Computed values

According to HSE06 hybrid DFT, Tl_Pb (next to 4 S and 2 Se) in Pb3 S2 Se2 Sn1 (P-1) (on 1 of 12 sublattice sites) has a calculated maximum gap around the Fermi energy of 0.507 eV and a calculated energy gap between occupied and unoccupied states of 0.000 eV.
According to DFT (PBEsol), the (110) surface of La2PAs (P4/mmm) (12.1 Å film) has a work function Φ of 3.75 eV.
At the HSE06 hybrid DFT level, ZnC4H4O4 (C2) shows a calculated maximum gap around the Fermi energy of 6.971 eV and a calculated energy gap between occupied and unoccupied states of 6.971 eV.
At the HSE06 hybrid DFT level, the (11-20) surface of B4P2AsSb (R3m) (8.4 Å film) (remark: doubtful: it includes the strain energy of another functional's geometry) shows a surface energy γ of 1.41 J m⁻².